DFT results

NiRhO4 (I41md) / DFT-HSE06 / calculated band gap: 0.00 eV
PbGaIO6 (P312) / DFT-HSE06 / calculated band gap: 3.14 eV
ScCoRhIn (F-43m) / DFT-r2SCAN / calculated band gap: 0.00 eV
La2Al2Ge3 (C2/m) / DFT-r2SCAN / calculated band gap: 0.00 eV
Mg2ICl3 (P-3m1) / DFT-HSE06 / calculated band gap: 5.76 eV
C13H7Cl3O3 (P-1) / r²SCAN+rVV10 / calculated band gap: 2.45 eV
Rb2KPbF8 (P2/m) / DFT-HSE06 / calculated band gap: 4.07 eV
La4IrTe2S (P2/m) / r²SCAN+rVV10 / calculated band gap: 0.00 eV
paraelectric LiNbO3 (R-3c) / DFT-r2SCAN / calculated band gap: 2.97 eV; vs experiment: LiNbO3 (R3c): band gap = 4.0 eV (approximate)
Tl2AgPdF6 (I4/m) / DFT-r2SCAN / calculated band gap: 0.00 eV
SnGe3Se4 (Pmn21) / r²SCAN+rVV10 / calculated band gap: 0.38 eV
Ag7BiF12 (R-3) / DFT-r2SCAN / calculated band gap: 0.00 eV
AcMn3Ga4O12 (Im-3) / DFT-HSE06 / calculated band gap: 4.32 eV
MgAlON (Pca21) / DFT-HSE06 / calculated band gap: 4.33 eV
ZrTaIr2 (Pmma) / DFT-r2SCAN / calculated band gap: 0.00 eV
Mg6Ir2Cu (P-3m1) / DFT-r2SCAN / calculated band gap: 0.00 eV
TbCuGe (P63mc) / DFT-HSE06 (remark: 4f levels left out) / calculated band gap: 0.00 eV
KAg2SbSe4 (I-42m) / DFT-HSE06 / calculated band gap: 0.65 eV
K2SiTe3O12 (R-3m) / DFT-HSE06 / calculated band gap: 2.87 eV
Ag5Zn5Ga2 (C2/m) / DFT-r2SCAN / calculated band gap: 0.00 eV
C4H8CoO7 (P-1) / DFT-HSE06 / calculated band gap: 3.59 eV
MnFeCl4 (C2/m) / DFT-HSE06 / calculated band gap: 3.25 eV
CoMnV4O12 (P1) / DFT-HSE06 / calculated band gap: 2.77 eV
SbAs2P (P4mm) / DFT-HSE06 / calculated band gap: 0.00 eV